DFT results

Compound  Space group  System  Functional  Remark  Result
TlBiSe$_2$ (thallium bismuth diselenide)  R$\bar{3}$m  -  GGA-PBEsol  -  calculated gap between filled and empty levels 0.063 eV
HfSiC$_2$  R3m  indium substituting for silicon (In$_{\mathrm{Si}}$), x_In = 14.3%  GGA-PBEsol  -  calculated gap between filled and empty levels 0.000 eV
TiPN3  C2/c  Ge substituting for P, 1 in 8  LDA  -  calculated gap between filled and empty levels 0.000 eV
In$_4$GaP$_3$As$_2$  Cm  neutral phosphorus antisite on the indium site (P$_{\mathrm{In}}$) (site 1 of 4), 30-atom host supercell  GGA-PBEsol  -  calculated gap between filled and empty levels 0.000 eV
wurtzite indium mononitride  -  germanium substituting for nitrogen (Ge$_{\mathrm{N}}$), 1 in every 18 substituted  HSE03  doubtful: the moment doesn't fit the electron count, so bands are partly filled on this k-mesh  calculated gap between filled and empty levels 0.000 eV; net spin moment of the cell 1.25 μB; largest spin moment on one atom 0.234 μB
Cd$_2$SSe  P3m1  arsenic substituting for sulfur (As$_{\mathrm{S}}$) (site 2 of 2), x_As = 25%  HSE  -  calculated gap between filled and empty levels 0.000 eV
Hg$_2$ZnTe$_3$  Imm2  bismuth substituting for tellurium (Bi$_{\mathrm{Te}}$) (next to 2 Hg and 2 Zn), x_Bi = 16.7%  GGA-PBE  -  calculated gap between filled and empty levels 0.000 eV
Cd$_4$Hg$_2$STe$_5$  P3m1  -  GGA-PBEsol  -  calculated gap between filled and empty levels 0.000 eV
WMo$_2$Si$_6$  C222  neutral tungsten antisite on the molybdenum site (W$_{\mathrm{Mo}}$), 36-atom host supercell  r²SCAN  -  calculated gap between filled and empty levels 0.025 eV
Ga2AlSb3  P3m1  neutral Al-on-Sb antisite (next to 3 Al and 1 Ga), 24-atom cell  r²SCAN  -  calculated gap between filled and empty levels 0.000 eV
Ge$_4$S$_2$SeTe  Pm  gallium substituting for germanium (Ga$_{\mathrm{Ge}}$) (next to 2 S and 1 Se), x_Ga = 25%  r²SCAN  -  calculated gap between filled and empty levels 0.000 eV
Ga7AlP2As6  R3  neutral Al-on-Ga antisite (site 2 of 3), 32-atom cell  GGA-PBEsol  -  calculated gap between filled and empty levels 0.000 eV